Formula	Symmetry	Case	Method	Remark	Result
gaseous Y(MeCp)3	-	name: tris(methylcyclopentadienyl)yttrium	ωB97M-V without VV10//ωB97X-D3(BJ)	-	electric dipole moment 0.75 D
amorphous InGaZnO4 (a-InGaZnO4)	-	O atom (bonded to 2 In and 2 Zn; 3.25 Å from the defect) at interstitial H (charge -1; as H on metal; nearest metals Ga at 1.6 Å, Zn at 1.7 Å, In at 2.9 Å, Zn at 3.0 Å and Zn at 3.5 Å)	r²SCAN	not checked against measurements; a learned potential made the glass; usually not the lowest form at this charge; includes a lasting rearrangement of the glass; without the cell's charged background, about 0.2 eV higher per unit of positive charge; with the core hole its sign may differ	O 1s binding energy shift without final-state effects, relative to the O average in the defect-free film -0.48 eV; initial-state chemical shift of the O 1s XPS binding energy from the same atom's defect-free value 0.03 eV
gaseous Rh(acac)(C4H6)	-	name: (acetylacetonato)(butadiene)rhodium	ωB97M-V without VV10//ωB97X-D3(BJ)	-	electric dipole moment 0.91 D
the reaction CCHCHCHCC* → CCHCHCHC* + C* on Al/Sc-terminated Al3Sc(111)	-	-	r2SCAN+rVV10//rev-vdW-DF2	the same calculation in rev-vdW-DF2 missed its lab check	forward activation barrier from the adsorbed reactant 0.59 eV
a-Ga-Zn-O (Ga:Zn = 1:5) containing an H_i defect	-	150-atom sample no. 5	HSE06	a learned potential made the glass; the activation energy is too high, to judge by measurements	percolation threshold energy for long-range hopping above the most stable site, charge state +1 1.35 eV
wurtzite GaN	P6_3mc, no. 186	silicon substituting for gallium complexed with lithium substituting for gallium, charge -1, Cs symmetry, local vibrational mode: the 5th highest of 5 found about its light atoms, in a phonon gap	r²SCAN	further local modes may be missing	KE(defect Si)/KE(mode) 0.39; fractional contribution to the mode's kinetic energy from the larger contributor of 2 nitrogen atoms 1.80 Å from the defect's silicon 0.10; proportion of the vibrational mode's kinetic energy carried by an N neighbour 1.80 Å away from the Si of the defect (lesser share of 2 such neighbours) 0.08; fractional contribution to the kinetic energy of the mode from one nitrogen atom located 1.79 Å from the defect silicon 0.07; fractional contribution to the mode kinetic energy from a Li atom in the neighbourhood of the defect 0.03; vibration angle of the defect's Si atom with respect to the c-axis 88 deg
the aqueous cleavage of the Si-Ge bond of Si(GeH3)F2-GeH3 (a cluster model of SiGe) by HF	-	3 further explicit waters, etchant at 1 mol/L, associative path	ωB97M-V/SMD//B3LYP-D4	this method missed its lab check; the change with temperature is unreliable; ωB97M-V's barriers for Ge and SiGe are far above those from measured etch rates	activation free energy at 80 °C (largest rise from the reactants or any earlier minimum) 71.5 kJ mol⁻¹; log10(k_Eyring/s⁻¹) per bond at 80 °C with 1 mol/L etchant 2.3
WO3	P2_1/c, no. 14	nitrogen interstitial defect	r²SCAN	-	Bader charge of the N atom in charge state +3 0.63 e; Bader charge of the N atom in charge state +1 -0.09 e; Bader charge of the N atom in charge state 0 -0.41 e
Si at the Σ5 (210)[001] symmetric tilt grain boundary in fcc Ir	-	substituting for Ir, 6.05 solute atoms per nm²	LAK + Landauer transport	the same calculation in r2SCAN missed its lab check on pure metals' clean boundaries; the solute changed the boundary's structure; may not be converged	excess specific resistance relative to the clean boundary 0.519 fΩ m²; area-normalized resistance 1.00 fΩ m²; mean probability of electron backscattering at the interface 67.0 %; Landauer–Büttiker conductance per unit area 0.6676 ×10¹⁵ S/m²
baddeleyite-type HfO2	-	vacancy on the hafnium sublattice, net spin 1 μB at charge -1 and 0 μB at charge -2, in a metastable form at charge -2	HISS	one charge is never the lowest (negative U); one vibration describes it poorly; the host also self-traps holes; from an extrapolated curve; such barriers missed their lab check, and real ones can be far lower	E_b,p (classical, CC diagram, q = -2 before capture) 0.27 eV
gas-phase reaction Al(CH3)Cl2 → AlCl + CH3Cl	-	-	transition-state theory on PBE0-D3(BJ) with Lindemann falloff	the same calculation in ωB97M-V missed its lab check on main-group rates	log10(k_uni/s⁻¹) at 300 °C, 100 Pa N2 buffer gas -24.2
F in place of one Ta atom 1.2 Å below the Si-terminated TaSi2(10-12) surface	-	F relaxes off the site	r2SCAN+rVV10 on rescaled rev-vdW-DF2 geometries	the same calculation in rev-vdW-DF2 missed its lab check on pure metals; metastable, as the impurity lies over 1 eV lower away from the site	formation energy of substitutional F on the Ta site relative to HF(g) − 1/2 H2(g) and Ta(s) 2.20 eV; energy of segregation from the corresponding site 4.2 Å deep to this site (negative if favorable) -2.32 eV
reaction 3/13 Al3Ti(s) + Ti(CH3)Cl3(g) → 9/13 AlCl3(s) + TiC(s) + 3/13 TiCl4(g) + 3/2 H2(g)	-	-	optB88-vdW//rev-vdW-DF2	this method missed its lab check, putting depositions too far uphill	reaction energy without zero-point or thermal corrections -1.78 eV; reaction free energy at 200 °C with each gas at 1 bar -1.97 eV; reaction free energy at 300 °C with each gas at 1 bar -1.97 eV; reaction free energy at 400 °C with each gas at 1 bar -1.96 eV
amorphous 10:1:1 indium-gallium-zinc oxide	-	O atom (bonded to 3 In and 1 Zn; 3.43 Å from the defect) at an O vacancy (charge +2; the missing O was bonded to 2 In and 1 Ga; nearest metals In at 2.0 Å, In at 2.2 Å, Ga at 2.3 Å, In at 3.6 Å and Zn at 3.8 Å)	r²SCAN	such values missed their lab check; a learned potential made the glass; includes a lasting rearrangement of the glass	NQCC C_Q for ¹⁷O 4.52 MHz; quadrupolar asymmetry 0.35
process HF + Si(OH)3(OAs(OH)2) → As(OH)3 + SiF(OH)3 in the aqueous phase	-	undissociated molecules at 1 mol/L in pure water, no explicit solvent	LC-ωPBE-D3(BJ)/SMD//B3LYP-D4	checked against only a few measurements; the continuum hydrates HF too weakly	free-energy change ΔG from reactants to products at 25 °C -39.8 kJ mol⁻¹
gaseous bis(bis(trimethylsilyl)amido)tin (Sn(hmds)2)	-	N atom (bonded to 2 Si and Sn; one of 2 alike), isolated molecule	r2SCAN on r2SCAN+rVV10 geometries	-	Bader charge on N in the ground state -2.09 e; final-state partial charge on N from Bader analysis, including the charge of the core hole -1.62 e